[LAK on r2SCAN+rVV10 geometries] HfS2:Nb (space group P-3m1) with Nb substituting 4.17% of Hf, [Nb_Hf] = 6.2×10²⁰ cm⁻³, bulk layered crystal, periodic array of neutral dopants, at the undoped r2SCAN+rVV10 lattice, site symmetry 2/m, no spin-orbit coupling (remark: not checked against measurements; another form is close in energy, and other methods may prefer it): calculated centroid of the lowest majority-spin Nb-d-derived gap state relative to E_VBM = 0.75 eV, calculated bottom of the lowest majority-spin Nb d level in the gap (above the valence band edge) = 0.70 eV, calculated top of the lowest majority-spin Nb d level in the gap above the valence band edge = 0.78 eV, filling of the lowest majority-spin Nb d level in the gap = 100 %, share on Nb of the lowest majority-spin Nb d level in the gap = 62 %